Simulation summary

initially bare α-Al2O3(0001), after adsorbing 2.9 HF per nm², 1.37 nm² cell by r²SCAN+rVV10 => highest occupied level of the slab's upper half (relative to vacuum) -8.34 eV, lowest unoccupied level of the slab's upper half (relative to vacuum) -2.73 eV